DFT results

formula & symmetry & case & theory & remark & E$_{surf}$ [J/m^2] \\
\hline
Zr4CoGa & P4/mcc & (101) surface, 8.3 Å film & DFT-HSE06 & doubtful: it includes the strain energy of another functional's geometry & 1.75 \\
(010) MnNi$_5$ surface & Cmmm & d$_{slab}$ = 5.2 Å & PBEsol+SOC & - & 2.58 \\
Sc2Au3Ag & P4mm & (110) surface, 7.4 Å film & DFT-r2SCAN & - & 1.19 \\
(11$\bar{2}$0) WTi$_2$VC$_4$ surface & R3m & d$_{slab}$ = 7.5 Å & DFT-r2SCAN & - & 3.26 \\
(010) Cu$_2$I$_3$ surface & Cc & d$_{slab}$ = 6.1 Å & DFT-HSE06 & doubtful: it includes the strain energy of another functional's geometry & 0.11 \\
(100) Pt$_2$Au surface & I4/mmm & d$_{slab}$ = 4.2 Å & EAM (force field) & - & 1.18 \\
GaAlN2 & Cm & (010) surface, 6.3 Å film & DFT-PBEsol & - & 2.12 \\
PbHfO3 & C2/m & (110) surface, 7.5 Å film & DFT-PBEsol & - & 0.57 \\
(110) TiNb$_2$CN$_2$ surface & I4/mmm & d$_{slab}$ = 8.7 Å & r2SCAN+SOC & doubtful: it includes the strain energy of another functional's geometry & 1.57 \\
(110) MnP-type iridium monosilicide surface & - & d$_{slab}$ = 5.6 Å & PET-MAD-S 1.6 (machine-learned potential) & - & 2.25 \\
Ba3SnN & P63/mmc & (11-20) surface, 15.1 Å film & DFT-HSE06 & doubtful: it includes the strain energy of another functional's geometry & 0.45 \\
(11$\bar{2}$0) La$_2$Pt$_3$NiIn$_2$ surface & P3m1 & d$_{slab}$ = 11.4 Å & HISS & doubtful: it includes the strain energy of another functional's geometry & 1.19 \\
(100) Hf$_3$Zr$_2$Mn surface & Cmmm & d$_{slab}$ = 4.9 Å & DFT (LDA) & doubtful: it includes the strain energy of another functional's geometry & 1.69 \\
(100) Ag$_2$GaBO$_4$ surface & I$\bar{4}$ & d$_{slab}$ = 7.3 Å & DFT-HSE06 & - & 1.12 \\
(110) BaSr$_2$Ca$_3$ surface & P4/mmm & d$_{slab}$ = 13.0 Å & PET-MAD-S 1.6 (machine-learned potential) & doubtful: the cells may differ in a second way, such as a distortion that only some of them made, so their differences needn't come from the stated change & 0.40 \\
Ba2Pt3 & Cmce & (110) surface, 4.9 Å film & AM05 & doubtful: it includes the strain energy of another functional's geometry & 1.15 \\
(110) HfTi$_2$V$_2$N$_5$ surface & I4/mmm & d$_{slab}$ = 8.5 Å & DFT (LDA) & doubtful: it includes the strain energy of another functional's geometry & 1.68 \\
Ba2PN3 & P-1 & (001) surface, 12.5 Å film & MACE-MPA-0+D3(BJ) (machine-learned potential) & - & 0.95 \\
(010) CaTi$_2$N$_3$ surface & Immm & d$_{slab}$ = 4.1 Å & PET-OMat-S (machine-learned potential) & - & 1.16 \\
(11$\bar{2}$0) MnNi$_3$Ga$_2$ surface & P$\bar{3}$m1 & d$_{slab}$ = 8.1 Å & PET-OMat-S (machine-learned potential) & - & 1.41 \\
(110) CoNiCuAl$_3$ surface & P4mm & d$_{slab}$ = 6.1 Å & DFT-r2SCAN & doubtful: it includes the strain energy of another functional's geometry & 1.78 \\
(11$\bar{2}$0) Ba$_2$PtCuZn$_6$ surface & R$\bar{3}$m & d$_{slab}$ = 9.9 Å & r2SCAN-L & doubtful: it includes the strain energy of another functional's geometry & 0.76 \\
(110) zinc metatitanate surface & P$\bar{1}$ & d$_{slab}$ = 11.7 Å & DFT-HSE06 & - & 0.98 \\
(100) Pt$_5$Cu surface & C2/m & d$_{slab}$ = 17.4 Å & MS1 & doubtful: it includes the strain energy of another functional's geometry & 2.08 \\
(110) ScZrRuGa surface & P4mm & d$_{slab}$ = 4.6 Å & PET-OMAD-S (machine-learned potential) & - & 1.56 \\
(100) ordered InP$_{0.6}$Sb$_{0.4}$ surface & C2 & d$_{slab}$ = 14.5 Å & PET-OMAD-S (machine-learned potential) & - & 0.71 \\
(100) HfGaAl surface & P4/nmm & d$_{slab}$ = 7.7 Å & DFT-r2SCAN & - & 1.75 \\
(001) TaSi surface & P2$_1$3 & d$_{slab}$ = 10.0 Å & LDA (VWN) & doubtful: it includes the strain energy of another functional's geometry & 2.50 \\
(100) Pb$_2$CdSSe$_2$ surface & I4mm & d$_{slab}$ = 8.4 Å & PET-OMat-S (machine-learned potential) & - & 0.16 \\
(100) Pt$_5$Sn surface & C2/m & d$_{slab}$ = 4.2 Å & DFT-HSE06 & doubtful: it includes the strain energy of another functional's geometry & 1.96 \\
(101) Co$_2$NiAl$_3$ surface & P4/mmm & d$_{slab}$ = 10.7 Å & DFT-PBEsol & - & 2.78 \\
(101) La$_3$W$_2$N$_6$ surface & I4/mmm & d$_{slab}$ = 3.9 Å & DFT-r2SCAN & - & 1.45 \\